Calculated properties

When ZrTa3C4 (C2/m) (-0.5% biaxial strain in the (001) plane) is calculated with DFT (r2SCAN), the calculated electronic band gap is 0.00 eV.
We ran DFT (PBE) on NiCoO2 (R-3m) (+1.2% biaxial strain in the (11-20) plane) and found that its strain along the (11-20) plane normal is -1.411 %.